Calculated properties

Q: What does r2SCAN meta-GGA give for ordered In₀.₈Al₀.₂N [I4̄, No. 82]?
A: The density is 6.42 g/cm³, the energy above the convex hull of competing phases is 32 meV per atom and the atomisation energy per atom is 4.09 eV per atom.

Q: What does r2SCAN meta-GGA give for CaSb₂O₆ (calcium metaantimonate) [P6₃/mcm, No. 193]?
A: The density is 5.14 g/cm³, the energy above the convex hull of competing phases is 18 meV per atom and the atomisation energy per atom is 4.74 eV per atom.

Task: estimate the r²SCAN+rVV10 result for CaTi₃Sb₄ [Fmmm, No. 69].
Answer: density 6.24 g/cm³, atomisation energy per atom 4.25 eV per atom and total DOS at the Fermi energy 0.348 per eV per atom

Q: What does r²SCAN+U give for LaFeGe₂O₇ [P3₂21, No. 154]?
A: The density is 4.92 g/cm³ and the energy above the convex hull of competing phases is 63 meV per atom.

Q: What does r2SCAN meta-GGA give for Ti2TaAl2C2 [R-3m]?
A: The density is 6.14 g/cm³, the energy above the convex hull of competing phases is 83 meV per atom, the atomisation energy per atom is 6.34 eV per atom and the total DOS at the Fermi energy is 0.50 per eV per atom.

Q: What does r2SCAN meta-GGA give for Heusler Pd₂MnAl [Fm3̄m, No. 225]?
A: The density is 8.41 g/cm³, the energy above the convex hull of competing phases is 17 meV per atom, the atomisation energy per atom is 4.47 eV per atom and the total DOS at the Fermi energy is 0.41 per eV per atom.

Q: What does r²SCAN+rVV10 give for K9Ga25As20 [P-43m]?
A: The density is 4.81 g/cm³, the energy above the convex hull of competing phases is 37 meV per atom and the atomisation energy per atom is 3.12 eV per atom.

Q: What does r2SCAN meta-GGA give for Ca₁₆Y₂₄ZnGe₂₃ [Amm2, No. 38]?
A: The density is 4.52 g/cm³, the energy above the convex hull of competing phases is 40 meV per atom, the atomisation energy per atom is 4.30 eV per atom and the total DOS at the Fermi energy is 0.13 per eV per atom.

Q: What does r2SCAN meta-GGA give for BaNb₂O₆ (barium metaniobate) [P1̄, No. 2]?
A: The density is 5.09 g/cm³, the energy above the convex hull of competing phases is 37 meV per atom and the atomisation energy per atom is 6.63 eV per atom.
Experiment gives BaNb2O6 (orthorhombic) a density of 5.44 g/cm³ (298 K).

Q: What does r2SCAN meta-GGA give for CaY₂HfTe₆ [C2/m, No. 12]?
A: The density is 5.60 g/cm³, the energy above the convex hull of competing phases is 40 meV per atom and the atomisation energy per atom is 4.52 eV per atom.

Q: What does r²SCAN+rVV10 give for Nd₄PoTe₅ [Pmc2₁, No. 26]?
A: The density is 7.19 g/cm³ and the energy above the convex hull of competing phases is 4 meV per atom.

Task: estimate the r2SCAN meta-GGA result for CaMgS₂ [Pmma, No. 51].
Answer: density 2.63 g/cm³, energy above the convex hull of competing phases 32 meV per atom and atomisation energy per atom 4.46 eV per atom